{"compound": "beta-Si3N4", "space_group": "P63/m", "system": "Ge on Si's site next to interstitial H, charge 0, spin 1/2, about Cs symmetry, nucleus: N with 2 Si at 1.72 Å and 1 Ge at 1.85 Å, 1.85 Å from the atom with the most spin", "method": "hybrid DFT (HSE06)", "remark": "this charge is never the stable one", "principal component of A(¹⁴N) with the smallest absolute value [MHz]": 3.14, "intermediate-magnitude principal value of the ¹⁴N hyperfine tensor [MHz]": 3.16, "principal ¹⁴N hyperfine coupling constant of largest magnitude [MHz]": 27.0, "core spin-polarisation contribution to the ¹⁴N Fermi contact term [MHz]": -7.72}